HSE06 hybrid DFT gives an arsenic-on-silicon substitution complexed with a silicon vacancy in alpha-quartz SiO₂ (charge 0, spin 1/2, about C1 symmetry, nucleus: As with 4 O at 1.60 to 1.73 Å, part of the defect, 3.85 Å from the atom with the most spin) (remark: the isotropic part lacks core polarization; in a test radical the isotropic part was over 25% off the all-electron value) a ⁷⁵As hyperfine principal component A_1 (ordered by increasing magnitude) of -0.03 MHz, a ⁷⁵As principal hyperfine coupling constant of intermediate magnitude of -0.69 MHz and a ⁷⁵As principal hyperfine coupling constant of largest magnitude of -0.78 MHz.